wurtzite ZnO (P63mc, hexagonal), Na-for-Zn substitution complexed with an Ag-for-Zn substitution (NaZn–AgZn), charge -1, spin 1/2, about Cs symmetry, nucleus: Zn with 4 O at 1.92 to 1.97 Å, 3.27 Å from the atom with the most spin, mean of 2 alike
functional: PBEsol on HSE06 geometries
remark: sensitive to the k-mesh
⁶⁷Zn quadrupolar coupling constant C_Q: -7.56 MHz
local spin population from Voronoi analysis: 0.006 electrons

wurtzite AlN, Al-site vacancy complexed with a Zn-for-Al substitution (VAl–ZnAl), charge 0, spin 1, about Cs symmetry, nucleus: Zn with 4 N at 1.98 to 2.04 Å, part of the defect, 3.16 Å from the atom with the most spin
functional: PBEsol on HSE06 geometries
remark: the ground state is unsure; may be spin-contaminated
⁶⁷Zn quadrupolar coupling constant C_Q: 20.1 MHz
local spin population from Voronoi analysis: -0.027 electrons

β-Ga2O3 (C2/m), Ti on Ga's site next to Zn on Ga's site, charge +1, spin 1/2, on the Ga site with 4 O at a mean 1.84 Å and the Ga site with 6 O at a mean 2.00 Å, about C1 symmetry, nucleus: Zn with 4 O at 1.90 to 1.99 Å, part of the defect, 1.99 Å from the atom with the most spin
functional: HSE06
⁶⁷Zn quadrupolar coupling constant C_Q: 21.3 MHz
nuclear quadrupole coupling asymmetry η: 0.76
local spin population from Voronoi analysis: 0.003 electrons
integrated s spin density inside the atomic PAW sphere: -0.003 electrons
p contribution to the site's PAW-sphere spin magnetisation: -0.005 electrons
d-projected spin magnetization within the atom's PAW sphere: 0.010 electrons